Computed values

crystal	symmetry	method	result
tetragonal Bi4GaBa2	I4/mmm, #139	r2SCAN+rVV10	absorptive part of the interband relative permittivity at 0.5 eV 44; absorptive part of the interband relative permittivity at 0.75 eV 31; absorptive part of the interband relative permittivity at 1 eV 26; absorptive part of the interband relative permittivity at 1.25 eV 21; absorptive part of the interband relative permittivity at 1.5 eV 18; absorptive part of the interband relative permittivity at 2 eV 10
orthorhombic Zn2AgSr	Pmn21, #31	r2SCAN	absorptive part of the interband relative permittivity at 3 eV 5.0; absorptive part of the interband relative permittivity at 5 eV 3.2
orthorhombic Sn4Mg4Sr3	Immm, #71	r2SCAN	absorptive part of the interband relative permittivity at 0.5 eV 1.7; absorptive part of the interband relative permittivity at 0.75 eV 1.9; absorptive part of the interband relative permittivity at 1 eV 3.2; absorptive part of the interband relative permittivity at 1.25 eV 6.7; absorptive part of the interband relative permittivity at 1.5 eV 11; absorptive part of the interband relative permittivity at 2 eV 27
tetragonal Ag4Mg5	I4/mmm, #139	r2SCAN	absorptive part of the interband relative permittivity at 0.5 eV 86; absorptive part of the interband relative permittivity at 0.75 eV 26; absorptive part of the interband relative permittivity at 1 eV 13; absorptive part of the interband relative permittivity at 1.25 eV 11; absorptive part of the interband relative permittivity at 1.5 eV 13; absorptive part of the interband relative permittivity at 2 eV 18
tetragonal InAu6Cu	P4/mmm, #123	r2SCAN	absorptive part of the interband relative permittivity at 0.5 eV 74; absorptive part of the interband relative permittivity at 0.75 eV 24; absorptive part of the interband relative permittivity at 1 eV 9.4; absorptive part of the interband relative permittivity at 1.25 eV 4.9; absorptive part of the interband relative permittivity at 1.5 eV 3.2; absorptive part of the interband relative permittivity at 2 eV 3.6
tetragonal Ga2Ag4Mg	I4/mmm, #139	r2SCAN	absorptive part of the interband relative permittivity at 0.5 eV 109; absorptive part of the interband relative permittivity at 0.75 eV 90; absorptive part of the interband relative permittivity at 1 eV 41; absorptive part of the interband relative permittivity at 1.25 eV 42; absorptive part of the interband relative permittivity at 1.5 eV 37; absorptive part of the interband relative permittivity at 2 eV 17
tetragonal PtNb4Ta5	P4/mmm, #123	r2SCAN	absorptive part of the interband relative permittivity at 3 eV 15; absorptive part of the interband relative permittivity at 5 eV 18
hexagonal IrY2Si3	P63/mmc, #194	r2SCAN	absorptive part of the interband relative permittivity at 3 eV 14; absorptive part of the interband relative permittivity at 5 eV 8.9
cubic holmium	Fm-3m, #225	r2SCAN	absorptive part of the interband relative permittivity at 3 eV 11; absorptive part of the interband relative permittivity at 5 eV 2.6
wurtzite HgS	P63mc	r2SCAN+rVV10	absorptive part of the interband relative permittivity at 0.5 eV 3.4; absorptive part of the interband relative permittivity at 0.75 eV 3.1; absorptive part of the interband relative permittivity at 1 eV 2.9; absorptive part of the interband relative permittivity at 1.25 eV 2.8; absorptive part of the interband relative permittivity at 1.5 eV 2.8; absorptive part of the interband relative permittivity at 2 eV 2.9
tetragonal ZnIr2Zr3	P4/mmm, #123	r2SCAN	absorptive part of the interband relative permittivity at 3 eV 11; absorptive part of the interband relative permittivity at 5 eV 12
orthorhombic Zn5Ag2Ba	Immm, #71	r2SCAN	absorptive part of the interband relative permittivity at 3 eV 5.8; absorptive part of the interband relative permittivity at 5 eV 3.8